DFT results

compound; space group; system; method; remark; result
cubic CdCuAl4O8; F-43m; -; DFT (PBEsol); doubtful: the average over energy may be far from the value at the Fermi level itself, and can even change the other way; "N(E) within ~0.4 eV of EF 0.244 states/eV per atom; spin polarisation near the Fermi level -74.70 %"
cubic Li2AuGa; F-43m; -; DFT (PBE); -; N(E) within ~0.4 eV of EF 0.305 states/eV per atom
C15 Au2Na; -; -; DFT (PBE); -; N(E) within ~0.4 eV of EF 0.258 states/eV per atom
Au2InSnBi2; R3m; As substituting for Bi (site 1 of 2), 12.5% As; revPBE; -; N(E) within ~0.4 eV of EF 0.441 states/eV per atom
NbWS3Te; P3m1; P substituting for S (site 1 of 3), 1 in 12; DFT-LDA; doubtful; N(E) within ~0.4 eV of EF 0.507 states/eV per atom
infinite-layer SrFeO2; P4/mmm; P substituting for O, 12.5% P; DFT (PBE); -; "N(E) within ~0.4 eV of EF 0.553 states/eV per atom; spin polarisation near the Fermi level -48.13 %; total magnetic moment per cell 13.27 μB; largest single-site spin moment (m_max) 3.164 μB"
Co6MoSi6; P6/mmm; -; r2SCAN meta-GGA; -; N(E) within ~0.4 eV of EF 0.552 states/eV per atom
monoclinic Ti2HfMoC4; P2/m; -; DFT (PBEsol); -; N(E) within ~0.4 eV of EF 0.355 states/eV per atom
hexagonal NbReSi; P-62m; Si-site Ge (GeSi) (6-fold site), with 16.7% germanium; PW91; -; N(E) within ~0.4 eV of EF 0.608 states/eV per atom
orthorhombic TaNbP2; Pmm2; -; DFT (PBEsol); -; N(E) within ~0.4 eV of EF 0.230 states/eV per atom
hexagonal VTaSe4; P-6m2; at a (0001) biaxial strain of -0.8%; DFT (PBE); -; "N(E) within ~0.4 eV of EF 0.543 states/eV per atom; spin polarisation near the Fermi level -14.44 %; largest single-site spin moment (m_max) 1.139 μB"
Be3Ga; P-6m2; neutral Ga vacancy, 48-atom cell; DFT (PBEsol); -; N(E) within ~0.4 eV of EF 0.224 states/eV per atom
RuCoAl2; P4/mmm; neutral Ru vacancy, 32-atom cell; DFT (PBEsol); -; N(E) within ~0.4 eV of EF 0.557 states/eV per atom
orthorhombic Th3In5; Cmcm; In-site Pb (PbIn) (site 2 of 3), sublattice concentration 1/20; DFT (PBEsol); -; N(E) within ~0.4 eV of EF 0.559 states/eV per atom
orthorhombic Ti3MoAl8; Imm2; neutral Ti-on-Al antisite defect (TiAl) (site 1 of 8), simulation box of 24 atoms; vdW-DF-cx; -; N(E) within ~0.4 eV of EF 0.580 states/eV per atom
hexagonal MoNbS2Se2; P-6m2; -; GFN1-xTB (tight binding); -; N(E) within ~0.4 eV of EF 0.590 states/eV per atom
tetragonal RbKBi4; I-4m2; -; r2SCAN+D3(BJ); -; N(E) within ~0.4 eV of EF 0.482 states/eV per atom
Cu2H; C2/m; -; DFT-LDA; -; N(E) within ~0.4 eV of EF 0.167 states/eV per atom
MnP-type PdSi; Pnma; -; DFT (PBEsol); -; N(E) within ~0.4 eV of EF 0.272 states/eV per atom
trigonal Na2H; P-3m1; -; r2SCAN meta-GGA; -; N(E) within ~0.4 eV of EF 0.172 states/eV per atom
GeSi3C3Sn; Pmm2; -; DFT (PBE); -; N(E) within ~0.4 eV of EF 0.143 states/eV per atom
rhombohedral GaAlPSb; R3m; P-site Ge (GeP), sublattice concentration 1/7; DFT-LDA; -; N(E) within ~0.4 eV of EF 0.130 states/eV per atom
orthorhombic TiIrO4; Cmmm; -; DFT (PBE); -; N(E) within ~0.4 eV of EF 0.361 states/eV per atom
Sn6Ge3Si5; P1; Mg substituting for Sn (site 5 of 6), 1 in 12; DFT-LDA; -; N(E) within ~0.4 eV of EF 0.156 states/eV per atom
C14 HfAl2; P63/mmc; Hf-site Sc (ScHf), sublattice concentration 1/12; r2SCAN meta-GGA; -; N(E) within ~0.4 eV of EF 0.336 states/eV per atom
tetragonal ZrTi2N3; I4/mmm; Ti-site Mo (MoTi), sublattice concentration 1/10; r2SCAN meta-GGA; -; N(E) within ~0.4 eV of EF 0.380 states/eV per atom
Si2GeSn; P3m1; neutral Sn-on-Si antisite (next to 3 Ge and 1 Si), 32-atom cell; r2SCAN meta-GGA; -; N(E) within ~0.4 eV of EF 0.072 states/eV per atom
hexagonal TaWTe4; P-6m2; -; r2SCAN+rVV10; -; N(E) within ~0.4 eV of EF 0.410 states/eV per atom
trigonal CaCdSn; P31m; neutral Sn-site vacancy (VSn) (next to 6 Ca and 3 Cd), simulation box of 27 atoms; LAK; -; N(E) within ~0.4 eV of EF 0.199 states/eV per atom
tetragonal Ti3WCu4; I4mm; -; vdW-DF-cx; -; "N(E) within ~0.4 eV of EF 0.651 states/eV per atom; mixing enthalpy with respect to P4/nmm TiCu and P4/nmm WCu -8.457 meV/atom"
A15 Ta3Sb; -; neutral O interstitial (O(i)), simulation box of 32 atoms; DFT (PBE); -; N(E) within ~0.4 eV of EF 0.485 states/eV per atom
Heusler LiPd2Ga; Fm-3m; neutral Ga vacancy, 32-atom cell; LAK; doubtful; N(E) within ~0.4 eV of EF 0.282 states/eV per atom